DFT results

formula	space group	system	theory	remark	result
Ge3LaRu	I4mm, tetragonal	As-for-Ge substitution (5-fold site), site fraction 1/15	PBEsol	-	density of states within about 0.4 eV of the Fermi level 0.392 states/eV per atom
CuGaNiSr	R3m, rhombohedral	Li-for-Cu substitution, site fraction 1/8	r2SCAN	-	density of states within about 0.4 eV of the Fermi level 0.537 states/eV per atom
Mo5W3	P4mm, tetragonal	Fe-for-Mo substitution (site 2 of 4), site fraction 1/20	r2SCAN+rVV10	-	density of states within about 0.4 eV of the Fermi level 0.522 states/eV per atom; spin polarisation near the Fermi level 2.09 %; net spin moment of the cell 3.113 μB; largest spin moment on one atom 2.891 μB
SSe3TaW	P-6m2, hexagonal	vanadium-for-Ta substitution, site fraction 1/6	LDA	-	density of states within about 0.4 eV of the Fermi level 0.391 states/eV per atom; spin polarisation near the Fermi level -2.20 %; net spin moment of the cell 1.282 μB; largest spin moment on one atom 0.809 μB
Au3GaSr2	Pmm2, orthorhombic	neutral missing Au atom (next to 1 Au and 2 Ga), 24-atom simulation cell	HSE12	-	density of states within about 0.4 eV of the Fermi level 0.415 states/eV per atom
Ca2HfN4Ta	P2/m, monoclinic	neutral missing Hf atom, 32-atom simulation cell	r2SCAN	-	density of states within about 0.4 eV of the Fermi level 0.009 states/eV per atom
CoRuTa	P63/mmc, hexagonal	neutral missing Co atom, 36-atom simulation cell	r2SCAN	-	density of states within about 0.4 eV of the Fermi level 0.637 states/eV per atom
La14InSn	P4/mmm	neutral La vacancy (site 4 of 5), 32-atom cell	PBEsol	-	density of states within about 0.4 eV of the Fermi level 1.367 states/eV per atom
BiLa3O	R-3m, rhombohedral	H-for-O substitution, site fraction 1/9	PBEsol	-	density of states within about 0.4 eV of the Fermi level 1.041 states/eV per atom
niobium metal	Im-3m, cubic	substitutional Zn, site fraction 1/32	HSE06	-	density of states within about 0.4 eV of the Fermi level 1.089 states/eV per atom
MoN3NbZr	P-3m1, trigonal	-	r2SCAN	-	density of states within about 0.4 eV of the Fermi level 0.397 states/eV per atom
Rh3SiY2	R-3m, rhombohedral	neutral Rh on the Si site, 24-atom simulation cell	HSE06	-	density of states within about 0.4 eV of the Fermi level 0.439 states/eV per atom
L12 FePd3	Pm-3m, cubic	Sb-for-Fe substitution, 11.1% Sb-doped	AM05+SOC	-	density of states within about 0.4 eV of the Fermi level 1.062 states/eV per atom; net spin moment of the cell 34.22 μB; largest spin moment on one atom 3.270 μB; largest orbital moment on one atom, in size 0.084 μB
In5S7	C2/m, monoclinic	-	r2SCAN	-	density of states within about 0.4 eV of the Fermi level 0.159 states/eV per atom
Cr2CuN	Pmmn, orthorhombic	-	r2SCAN-L	doubtful: the average over energy may be far from the value at the Fermi level itself, and can even change the other way	density of states within about 0.4 eV of the Fermi level 0.813 states/eV per atom
Al10Cu2Mo3W	Cmmm, orthorhombic	neutral missing Cu atom, 32-atom simulation cell	vdW-DF3-opt2	-	density of states within about 0.4 eV of the Fermi level 0.205 states/eV per atom
B2CrO6Zn	R-3, rhombohedral	neutral missing Zn atom, 40-atom simulation cell	r2SCAN	-	density of states within about 0.4 eV of the Fermi level 0.188 states/eV per atom; spin polarisation near the Fermi level 99.75 %; net spin moment of the cell 6 μB; largest spin moment on one atom 1.972 μB
CCrN3W3	P3m1, trigonal	neutral interstitial H atom, 32-atom simulation cell	vdW-DF-cx	-	density of states within about 0.4 eV of the Fermi level 0.540 states/eV per atom
AgInSn	P2/m	neutral In-on-Sn antisite, 24-atom cell	HLE17	-	density of states within about 0.4 eV of the Fermi level 0.392 states/eV per atom
Mn2ZnC	P63/mmc	-	rev-vdW-DF2	-	density of states within about 0.4 eV of the Fermi level 0.641 states/eV per atom; spin polarisation near the Fermi level -7.96 %; largest spin moment on one atom 2.148 μB
Cu4Ge2Ti3	P31m, trigonal	-	BEEF-vdW	-	density of states within about 0.4 eV of the Fermi level 0.563 states/eV per atom
La8Ag2Al	C2/m	-	BLYP	-	density of states within about 0.4 eV of the Fermi level 1.184 states/eV per atom
AlLaPt	Pnma, orthorhombic	Ir-for-Pt substitution, site fraction 1/8	r2SCAN	-	density of states within about 0.4 eV of the Fermi level 0.451 states/eV per atom
nickel monosilicide	Pmmn, orthorhombic	-	AM05	-	density of states within about 0.4 eV of the Fermi level 0.285 states/eV per atom
AlIn2La6	P31m, trigonal	-	r2SCAN	-	density of states within about 0.4 eV of the Fermi level 1.198 states/eV per atom
Nb4AlC3	P63/mmc	Mo substituting for Nb (3-fold site), 12.5% Mo	r2SCAN	-	density of states within about 0.4 eV of the Fermi level 0.356 states/eV per atom
Fe4Ni8Y	C2/m, monoclinic	neutral missing Ni atom (14-fold site), 26-atom simulation cell	r2SCAN	-	density of states within about 0.4 eV of the Fermi level 0.751 states/eV per atom; spin polarisation near the Fermi level -56.62 %; net spin moment of the cell 32.33 μB; largest spin moment on one atom 2.944 μB
Y2Au	Pnma	-	r2SCAN	-	density of states within about 0.4 eV of the Fermi level 0.788 states/eV per atom
SrMgAu2Ge2	C2/m	-	PBEsol	doubtful	density of states within about 0.4 eV of the Fermi level 0.370 states/eV per atom
Sc2TeS	P63/mmc	-	HISS	-	density of states within about 0.4 eV of the Fermi level 0.296 states/eV per atom
CrMnO6Ti	P312, trigonal	-	r2SCAN	not the ground state	density of states within about 0.4 eV of the Fermi level 0.294 states/eV per atom; spin polarisation near the Fermi level 99.99 %; largest spin moment on one atom 2.783 μB; energy of mixing from TiMn2O6 and TiCr2O6 in the P-31m structure 16.48 meV/atom
pentaniobium trisilicide	Fmmm, orthorhombic	Cr-for-Si substitution (9-fold site), site fraction 1/12	PBEsol	-	density of states within about 0.4 eV of the Fermi level 0.532 states/eV per atom